Computed values

compound; symmetry; method; result
ZrTiAs; I4/mmm; r²SCAN; E_form -1.10 eV atom⁻¹
Zr2Ir2BiSb; P3m1; r²SCAN+D4; r2SCAN (∂p/∂T)_V at 300 K 3.11 MPa/K